At the r²SCAN+rVV10 level, Sn2SiSe4 (space group Cm, #8) shows a mass per unit volume of 4.68 g/cm³.

At the r²SCAN+U level, ZnWF6 (space group R-3, #148) (remark: elastically unstable) shows a mass per unit volume of 5.71 g/cm³.

At the DFT-r2SCAN level, Ni3InAs (space group Pbcm, #57) shows a mass per unit volume of 8.88 g/cm³.

At the DFT-r2SCAN level, VCr2C2 (space group Cmcm, #63) shows a mass per unit volume of 6.18 g/cm³.

According to DFT-r2SCAN, Hf3Co2Ni (space group Cmmm, #65) has a mass per unit volume of 12.4 g/cm³.

According to r²SCAN+rVV10, Bi3AsTe3S3 (space group R3m, #160) has a mass per unit volume of 6.83 g/cm³.

According to r²SCAN+U, TiMo(PO4)3 (space group R3c, #161) has a mass per unit volume of 3.09 g/cm³.

According to DFT-r2SCAN, AgGaCr2O8 (space group P-3, #147) has a mass per unit volume of 4.23 g/cm³.